Computed values

crystal, symmetry, system, method, remark, ⟨ε_⊥⟩ [%]
ordered Cd0.8Zn0.2Se, I-4m2, uniaxial strain ∥ [001]: +1.6%, r2SCAN, -, -0.662
MnCoNi6, P4/mmm, uniaxial strain ∥ [110]: -3%, PBEsol, -, 0.802
ordered W0.5Mo0.5Al5, P312, uniaxial strain ∥ [11-20]: -1.5%, PBE, -, 0.283
MgCdZn8O10, P3m1, uniaxial strain ∥ [1-100]: +2%, PBEsol, -, -0.736
ordered Cd0.75Hg0.25S, P3m1, uniaxial strain ∥ [11-20]: -1%, r2SCAN, -, 0.364
Cu2Cd, P63/mmc, uniaxial strain ∥ [11-20]: +2%, PBEsol, -, -0.663
HfNbCN, R3m, uniaxial strain ∥ [0001]: -1%, PBE, -, 0.267
α-NiS, P63/mmc, uniaxial strain ∥ [1-100]: +2%, PBEsol, -, -0.805
NbAl5, P6322, uniaxial strain ∥ [0001]: +0.8%, PBE, -, -0.277
2H-ZnS, -, uniaxial strain ∥ [11-20]: -2%, PBEsol, -, 0.584
Pd2Si, P-62m, -1.2% uniaxial strain along [1-100], r2SCAN, -, 0.557
WMo2C3, P-6m2, uniaxial strain ∥ [1-100]: -2%, r2SCAN, -, 0.436
SnGeSi4, P3m1, uniaxial strain ∥ [1-100]: +1.5%, PBE, -, -0.288
AuSbS2, P4mm, uniaxial strain ∥ [110]: -1.2%, PBE+D3(BJ), -, 0.407
WC-type NbN, P-6m2, uniaxial strain ∥ [1-100]: +2%, PBEsol, -, -0.438
In2CrO6, P-31m, uniaxial strain ∥ [0001]: -3%, PBEsol, -, 0.877
InGaCuO4, R3m, uniaxial strain ∥ [11-20]: -1.5%, PBE, -, 0.575
Ta2WRu, P4/mmm, uniaxial strain ∥ [110]: -3%, PBEsol, -, 1.072
B2S2Te, I41md, uniaxial strain ∥ [110]: -3.6%, PBE, -, 0.783
CdZn2O3, P63mc, uniaxial strain ∥ [0001]: +1.6%, PBEsol, -, -0.612
monoclinic CuF2, P21/c, uniaxial strain ∥ [001]: -4.5%, PBE, not the ground state; doubtful, 1.888
BaK2S2, P-3m1, uniaxial strain ∥ [11-20]: +0.5%, PBEsol, -, -0.173
HfTiO4, Pc, +2.4% uniaxial strain along [010], PBE, -, -0.789
ScInGa2O6, R3, -1% uniaxial strain along [1-100], PBEsol, -, 0.359